NaMnH$_{3}$ (Pm$\bar{3}$m) / DFT (r2SCAN) / magnetic moment per atom: 0.8 μB/atom
K2TaSbO6 (C2/m) / DFT (r2SCAN) / magnetic moment per atom: 0.0 μB/atom
ScCoNiAl (F$\bar{4}$3m) / DFT (r2SCAN) (remark: the magnetic order is undecided) / magnetic moment per atom: 0.0 μB/atom
YNi2Si2 (I4/mmm) / DFT-PBE / magnetic moment per atom: 0.0 μB/atom
FeSbF8 (C2/m) / DFT (r2SCAN) / magnetic moment per atom: 0.0 μB/atom
TaMnCo$_{2}$As$_{2}$ (I$\bar{4}$2d) / DFT-PBE / magnetic moment per atom: 0.7 μB/atom
K3Bi2Cl9 (P321) / r²SCAN+rVV10 / magnetic moment per atom: 0.0 μB/atom
Ag$_{3}$NiF$_{6}$ (P$\bar{1}$) / r²SCAN+U (remark: the magnetic order is undecided) / magnetic moment per atom: 0.1 μB/atom
Pb$_{2}$FeVO$_{6}$ (Amm2) / r²SCAN+U / magnetic moment per atom: 0.0 μB/atom
VF3 (C2/c) / DFT (r2SCAN) / magnetic moment per atom: 0.0 μB/atom
Lu3TaO4N2 (P21) / hybrid DFT (HSE06) / magnetic moment per atom: 0.0 μB/atom
CuScS$_{2}$ (P3m1) / DFT (r2SCAN) / magnetic moment per atom: 0.0 μB/atom